Simulation summary

Compound & System & Functional & Remark & Result \\
\hline
bare Ru(0001) surface & band of the skeletal bend at N bonded to two C and two Ru (mixed with the skeletal bend at Ru bonded to N and 9 Ru; the 3rd highest in wavenumber of 3 such; one mode per cell) at the reacting site before the step NMe2* → NMe* + CH3* (earlier: NMe2 is adsorbed alone), cell area 1.0 nm² & DFT-PBEsol & not checked against measurements & infrared intensity (per cell, field normal to the surface) 0.2 km/mol \\
adsorbate-free Si(001)-(2x1) & band of the wag of AsH2 bonded to Si (one mode per cell) at the reacting site after the step AsH3(g) → AsH2* + H* (at the two atoms of one dimer (bare Si and bare Sn)), cell area 2.4 nm² & rev-vdW-DF2 & not checked against measurements; the product may have lower forms & infrared intensity (per cell, field normal to the surface) 4.8 km/mol \\
α-cristobalite SiO2(101) with 4.9 single silanols per nm² & band of the rock of CH3 bonded to two Al (mixed with the Si-O stretch of OH bonded to Al and Si; the higher in wavenumber of 2 such; one mode per cell) at the reacting site after the step O-SiMe3* + Al2Me6 → O-Al2Me5* + SiMe4 (earlier: SiMe3(NMe2) binds at O-H and loses NMe2 as HNMe2), 1.6 nm² cell & DFT-PBEsol & not checked against measurements; the product may have lower forms & infrared intensity (per cell, field normal to the surface) 1.3 km/mol \\
otherwise H-covered Ge(001)-2×1 with a top layer of Si & band of the bend of SiH bonded to two Ge (mixed with the bend of H bonded to two Si; the lower in wavenumber of 2 such; one mode per cell) at the reacting site after the step Cl* + H* → HCl(g) (with both atoms from the first of two neighbouring top atoms that aren't dimerised (SiH-Cl and SiH-H); each site atom also has an outer H), cell area 2.6 nm² & r2SCAN+rVV10 & not checked against measurements; the product may have lower forms & infrared intensity (per cell, field normal to the surface) 0.0 km/mol \\
hydroxylated m-HfO$_{2}$(001) surface at a bridging OH coverage of 7.6 nm⁻² & band of the bend of OH bonded to two Hf (the highest in wavenumber of 5 such; 3 modes per cell) at the reacting site before the step O-H* + HfCl4 → O-HfCl3* + HCl, cell area 1.1 nm² & DFT-PBEsol & not checked against measurements; rough, from few k-points & infrared intensity (per cell, summed over both in-plane directions) 520 km/mol \\
bare Ir(111) surface & band of the C-H stretch of CH3 bonded to N (the lower in wavenumber of 2 such; 3 modes per cell) at the reacting site after the step Ti(NMe2)4 → Ti(NMe2)3* + NMe2*, cell area 1.0 nm² & DFT-PBEsol & not checked against measurements; the product may have lower forms & infrared intensity (per cell, field normal to the surface) 0.9 km/mol \\
amorphous InGaZnO$_{4}$ surface model (OH coverage = 6.9 nm⁻²) & band of the umbrella of CH3 bonded to C (mixed with the bend of CH bonded to two C and O; 2 modes per cell) at the reacting site after the step O-AlMe(OiPr)* + H2O → O-Al(OH)(OiPr)* + CH4 (earlier: AlMe2(OiPr) monomer binds at O-H and loses Me as CH4), cell area 1.2 nm² & DFT-PBEsol & not checked against measurements; one small patch, and a learned potential made the glass; the product may have lower forms & infrared intensity (per cell, field normal to the surface) 5.6 km/mol \\
Mo(110) with O occupying threefold hollows at half-monolayer coverage, (2×1) & band of the twist of NH2 bonded to Mo and N (mixed with the rock of NH2 bonded to Mo and N; one mode per cell) at the reacting site after the step N2H4 → NHNH2* + H* (N2H4 dissociates at a bond to H), cell area 1.1 nm² & DFT-PBEsol & not checked against measurements; the product may have lower forms & infrared intensity (per cell, field normal to the surface) 0.0 km/mol \\
β-Si3N4(0001) with 6.0 NH2 and 6.0 NH per nm² & band of the rock of CH3 bonded to Si (mixed with the bend of NH bonded to two Si; the 3rd highest in wavenumber of 3 such; one mode per cell) at the reacting site after the step N-H* + SiMe3Cl → N-SiMe3* + HCl, 1.5 nm² cell & DFT-PBEsol & not checked against measurements; the product may have lower forms; less sure, as it couples to atoms that were held & infrared intensity (per cell, field normal to the surface) 0.4 km/mol \\
α-Al$_{2}$O$_{3}$(0001) (hydroxylated, bridging OH: 15.3 nm⁻²) & band of the bend of OH bonded to two Al (mixed with the rock of CH3 bonded to Si; the 3rd highest in wavenumber of 3 such; 3 modes per cell) at the reacting site before the step O-SiMe3* + AlMe3 → O-AlMe2* + SiMe4 (earlier: SiMe3(NMe2) binds at O-H and loses NMe2 as HNMe2), cell area 1.4 nm² & rev-vdW-DF2 & not checked against measurements & infrared intensity (per cell, field normal to the surface) 28 km/mol \\